## Y3Rh2Sn (P4/mmm), (101) surface, 9.7 Å film
vdW-DF-cx results
DOS within ~0.2 eV of E_F: 0.635 states/eV per atom

## Ti2Nb2C3N (R-3m), (11-20) surface, 6.2 Å film
r2SCAN+SOC results
DOS within ~0.2 eV of E_F: 0.456 states/eV per atom